First-principles data

PBEsol run on Mg6GeO8 (space group Fm-3m), at 12 GPa finished: minimum optical phonon frequency ω_min at the Γ point (imaginary modes negative) = 229.9 cm^-1, directionally averaged lattice thermal conductivity κL at 300 K = 25.47 W m⁻¹ K⁻¹, mean κ_lat of the monoisotopic crystal at T = 300 K = 26.66 W m⁻¹ K⁻¹
PBEsol run on rhombohedral Sc2Ru3Pt (space group R-3m, rhombohedral) finished: minimum optical phonon frequency ω_min at the Γ point (imaginary modes negative) = 74.37 cm^-1
PBEsol run on tetragonal TiCo2Pt (space group P4/mmm, tetragonal), (001)-plane biaxial strain: -1.5% (remark: doubtful: the cell isn't fully relaxed) finished: minimum optical phonon frequency ω_min at the Γ point (imaginary modes negative) = 156.2 cm^-1
PET-OMAD-S+D3(BJ) (machine-learned potential) run on Mo3S3Se2Te (space group P3m1), +1.6% uniaxial strain along [1-100] finished: minimum optical phonon frequency ω_min at the Γ point (imaginary modes negative) = 30.27 cm^-1
PBEsol run on tetragonal RhPt2Zn3 (space group P4/mmm, tetragonal) finished: minimum optical phonon frequency ω_min at the Γ point (imaginary modes negative) = 82.93 cm^-1, ρph(300 K) in the ab plane = 4.424 uOhm cm, ρc (phonon-limited, 300 K) = 5.116 uOhm cm, electron-phonon coupling strength λ = 0.118, mean free path of electrons at 300 K = 41.14 nm
PBEsol run on monoclinic ordered Rb0.5K0.5O (space group C2/c, monoclinic), +0.75% uniaxial strain parallel to [001] finished: minimum optical phonon frequency ω_min at the Γ point (imaginary modes negative) = 65.47 cm^-1
PBEsol run on tetragonal ZrNbMo2Ge2 (space group P4mm, tetragonal) finished: minimum optical phonon frequency ω_min at the Γ point (imaginary modes negative) = 106.9 cm^-1
PBEsol run on antiperovskite La3InO, +2.25% uniaxial strain parallel to [110] finished: minimum optical phonon frequency ω_min at the Γ point (imaginary modes negative) = 78.71 cm^-1
r2SCAN run on orthorhombic K3BiSe4 (space group Cmmm, orthorhombic) finished: minimum optical phonon frequency ω_min at the Γ point (imaginary modes negative) = 36.60 cm^-1
HSE06 run on orthorhombic indium(I) sulfide (space group Cmcm, orthorhombic), (001)-plane biaxial strain: -1.5% finished: minimum optical phonon frequency ω_min at the Γ point (imaginary modes negative) = -43.79 cm^-1
PBEsol run on tetragonal K2GaH5 (space group P4/mmm, tetragonal), lattice parameters set to K2AlH5 values finished: minimum optical phonon frequency ω_min at the Γ point (imaginary modes negative) = 91.23 cm^-1
PET-MAD-S 1.6 (machine-learned potential) run on In3BP4 (space group Amm2) finished: minimum optical phonon frequency ω_min at the Γ point (imaginary modes negative) = 53.05 cm^-1
PBEsol run on tetragonal FeCo2Al4 (space group I4/mmm, tetragonal) finished: minimum optical phonon frequency ω_min at the Γ point (imaginary modes negative) = 104.7 cm^-1
HSE06 run on rhombohedral K2PbGeBr6 (space group R3, rhombohedral), under an applied pressure of 1.5 GPa finished: minimum optical phonon frequency ω_min at the Γ point (imaginary modes negative) = 30.31 cm^-1
PBEsol run on CdAl4As4S (space group R3m), +0.75% biaxial strain in the (0001) plane finished: minimum optical phonon frequency ω_min at the Γ point (imaginary modes negative) = 39.16 cm^-1, directionally averaged lattice thermal conductivity κL at 300 K = 16.65 W m⁻¹ K⁻¹, phonon thermal conductivity perpendicular to the c-axis at 300 K = 21.29 W m⁻¹ K⁻¹, mean κ_lat of the monoisotopic crystal at T = 300 K = 16.86 W m⁻¹ K⁻¹
PBEsol run on monoclinic ordered Sr0.5Ca0.5Se2 (space group P2/c, monoclinic) (remark: doubtful: this method may have relaxed the cell to another structure than the given one) finished: minimum optical phonon frequency ω_min at the Γ point (imaginary modes negative) = 34.63 cm^-1
r2SCAN run on PbCd2S2Se (space group Cmc21) finished: minimum optical phonon frequency ω_min at the Γ point (imaginary modes negative) = 36.24 cm^-1
optB88-vdW run on cubic Co3Si (space group Fm-3m, cubic) finished: minimum optical phonon frequency ω_min at the Γ point (imaginary modes negative) = 238.9 cm^-1
r2SCAN run on tetragonal Li2AgAsS4 (space group I-42m, tetragonal), (100)-plane biaxial strain: +4.5% finished: minimum optical phonon frequency ω_min at the Γ point (imaginary modes negative) = 52.62 cm^-1, mean clamped-ion dielectric constant = 5.245, static refractive index n(0) averaged over directions = 2.290
PBEsol run on MgCd4S2Te3 (space group R3m) finished: minimum optical phonon frequency ω_min at the Γ point (imaginary modes negative) = 21.88 cm^-1
SevenNet-l3i5+D3(BJ) (machine-learned potential) run on tetragonal ordered Ba0.25Ca0.75S (space group P4/mmm, tetragonal) finished: minimum optical phonon frequency ω_min at the Γ point (imaginary modes negative) = 54.62 cm^-1
PBEsol run on tetragonal HfV2O4 (space group I4_1/amd, tetragonal) finished: minimum optical phonon frequency ω_min at the Γ point (imaginary modes negative) = -120.0 cm^-1
HSE06 run on orthorhombic ZrPd3Au2 (space group Cmmm, orthorhombic), (001)-plane biaxial strain: +2% finished: minimum optical phonon frequency ω_min at the Γ point (imaginary modes negative) = 71.30 cm^-1
PBEsol run on monoclinic RbGaBr3 (space group C2/m, monoclinic) finished: minimum optical phonon frequency ω_min at the Γ point (imaginary modes negative) = 17.78 cm^-1, mean clamped-ion dielectric constant = 3.123, static refractive index n(0) averaged over directions = 1.767